* gas-phase reaction Pt(MeCp)Me3 + NH3 → PtMe3(NH2) + MeCpH: transition-state theory on r2SCAN-D4//PBE0-D3(BJ) (remark: not checked against measurements; the saddle lies below the separated products; the barrier from the reactants' complex may be much higher) log10 of the rate per molecule in s⁻¹ under 100 Pa of the co-reactant (200 °C) -8.9, log10 of the rate per molecule in s⁻¹ under 100 Pa of the co-reactant (300 °C) -7.0, log10 of the rate per molecule in s⁻¹ under 100 Pa of the co-reactant (400 °C) -5.7